DFT results

[DFT-r2SCAN] WSi2 [I4/mmm, No. 139], free-standing 0.45 nm thick (110) film, 2 atomic layers, 300 K, current along [1-1-1] (remark: not checked against measurements): G_ball/W (ΔEF = -0.2 eV) = 4.73 G₀/nm, G_ball/W (ΔEF = -0.1 eV) = 4.75 G₀/nm, G_ball/W (ΔEF = +0.1 eV) = 4.99 G₀/nm, G_ball/W (ΔEF = +0.2 eV) = 4.74 G₀/nm
[DFT-HSE06] rutile TiO2 [P42/mnm], Cu on Ti's site, charge +2, spin 5/2, about C1 symmetry, nucleus: O with 3 Ti at 1.91 to 2.03 Å, 3.51 Å from the atom with the most spin, mean of 2 alike (remark: a lower, rearranged state exists): ¹⁷O Fermi contact term = -1.07 MHz, axial component of the ¹⁷O hyperfine tensor, (A∥ − A_iso)/2 = -0.91 MHz, Voronoi spin population of the atom = 0.030 electrons, s-orbital spin population in the atom's PAW sphere = 0.001 electrons, l = 1 component of the spin population in the atom's PAW sphere = 0.029 electrons
[r2SCAN+rVV10 with PBEsol's Born charges and ε∞] layered Ruddlesden-Popper perovskite Sr3Ti2O7, (001) film at -3% biaxial strain, space group Ccce, the ideal Ruddlesden-Popper cell's axes a ≤ b, single domain at 0 K and fixed strain (remark: this method missed its lab check): effective dielectric constant perpendicular to the film plane over a ±1 MV/cm field range = 38.5, induced polarization along the film normal at E = 1 MV/cm = 3.32 μC/cm², dielectric energy storage density under a field of 1 MV/cm perpendicular to the film = 1.65 J/cm³
[DFT-HSE06] rutile SnO2 [P4_2/mnm, No. 136], vacancy–vacancy complex (V_Sn–V_O), charge -1, spin 1/2, about C1 symmetry, nucleus: O with 2 Sn at 2.07 to 2.09 Å, with the most spin: l = 1 component of the spin population in the atom's PAW sphere = 0.727 electrons
[LAK on r2SCAN geometries] amorphous 5:1:3 indium-gallium-zinc oxide, O atom (bonded to 2 Ga and 1 Zn; 2.96 Å from the defect) at an O vacancy holding one H (charge +1; as H on metal; the missing O was bonded to 1 Ga and 2 Zn; nearest metals Ga at 1.9 Å, Zn at 2.0 Å, Zn at 2.3 Å, In at 3.0 Å and Ga at 3.4 Å) (remark: such values missed their lab check; a learned potential made the glass): ¹⁷O quadrupolar coupling constant C_Q = 5.37 MHz
[RPBE ΔSCF on r2SCAN+rVV10 geometries] 0.5 ML O(3-fold hollow)/Mo(110)-(2×1), Mo atom (in C6H6Mo; bonded to 6 C, and to O and 3 Mo of the surface) of reacted Mo(C6H6)2 (split into C6H6Mo (on Mo and O) and C6H6 (with no bond to the surface)), coverage 0.89 per nm² (remark: its lab check passed, but had no case like this; other products may be lower; less sure for a transition metal in a compound): Fermi-referenced Mo 3d5/2 XPS binding energy calibrated to a single measured peak = 227.56 eV, Mo 3d5/2 CLS relative to the substrate component = -0.33 eV
[HSE06+rVV10 on r2SCAN+rVV10 geometries] single Bi atom on freestanding graphene with a four-atom vacancy (one C atom and its three neighbours missing) (remark: the same calculation in r2SCAN+rVV10 missed its lab check): binding energy at the global-minimum site with respect to the free atom, positive if bound = 1.91 eV, energy of the transition state for crossing the sheet, with the free atom as zero = 0.30 eV, energy relative to an adatom on the pristine sheet at its deepest site = -1.72 eV, transition-state energy of through-layer migration, adatom on the pristine layer as reference = 0.50 eV
[a collision-limit estimate on r2SCAN-D4//PBE0-D3(BJ)] gas-phase reaction SeH(NHtBu) → SeH + NHtBu (remark: not checked against measurements): upper limit of log10 k∞ (k∞ in s⁻¹) at 200 °C = -4.4, upper limit of log10 k∞ (k∞ in s⁻¹) at 300 °C = -0.5, upper limit of log10 k∞ (k∞ in s⁻¹) at 400 °C = 2.3
[harmonic transition-state theory on rev-vdW-DF2] H* + MoCl4* → HCl* + MoCl3* on Si-terminated tetragonal MoSi2(112) (remark: this method missed its lab check on barriers; the barrier may be too low, as DFT didn't follow the whole path): lg(kf/s⁻¹) at 200 °C, site-normalised, unit coverages = -1.9, lg(kf/s⁻¹) at 300 °C, site-normalised, unit coverages = 0.7, lg(kf/s⁻¹) at 400 °C, site-normalised, unit coverages = 2.6, log10 of the reverse rate constant in s⁻¹ at 300 °C, per site at unit coverages = -3.7
[binary-encounter-Bethe (BEB) theory on Hartree-Fock orbitals with an ωB97M-V threshold] gaseous SiF3(NH2), name: aminotrifluorosilane (remark: not checked against measurements): electron-impact total ionization cross section (TICS) at 12 eV = 0.0417 Å², electron-impact total ionization cross section (TICS) at 15 eV = 0.287 Å², electron-impact total ionization cross section (TICS) at 20 eV = 0.890 Å², electron-impact total ionization cross section (TICS) at 30 eV = 3.10 Å², electron-impact total ionization cross section (TICS) at 50 eV = 5.57 Å², electron-impact total ionization cross section (TICS) at 70 eV = 6.60 Å²
[LAK on r2SCAN geometries] amorphous InGaZnO4 of low density (5.24 g/cm³), O atom (bonded to 2 In and 2 Zn; 3.41 Å from the defect) at interstitial H (charge -1; as a hydroxyl; nearest metals Zn at 2.5 Å, In at 2.7 Å, In at 2.7 Å, Zn at 3.1 Å and In at 3.3 Å) (remark: such values missed their lab check; a learned potential made the glass; it may ionize in a larger cell; metals trap two of the electrons, and in HSE06 such forms are almost never as stable as charge +1; includes a lasting rearrangement of the glass): ¹⁷O quadrupolar coupling constant C_Q = 1.37 MHz
[harmonic transition-state theory on RPBE//rev-vdW-DF2] scission of surface-bound Rh(PF3)3 into surface-bound Rh(PF3)2 and PF3 on the Al/Rh termination of RhAl(110): log10(kf/s⁻¹) at 200 °C = 5.8, log10(kf/s⁻¹) at 300 °C = 7.0, log10(kf/s⁻¹) at 400 °C = 7.8, log10 of the reverse rate constant in s⁻¹ at 300 °C, per site at unit coverages = -0.4